DFT results

When the H interstitial near the SiO₂/4H-SiC(112̄0) interface (1.8 Å from interface 1 in a-SiO₂, bonded to 1 O for q = +1 and to 1 O for q = -1) is calculated with HSE06 hybrid DFT (remark: one site in one model; its rebonding leaves an atom further out short of a bond; the defect moves or rebonds away from this site; its depth differs with its charge), the spin-only total magnetic moment of the supercell, charge state +1 is 0.00 μ_B, the H–O bond length, the shortest bond of the H atom, in charge state +1 is 0.962 angstrom and the q_IAO(H), charge state +1 is 0.41 e.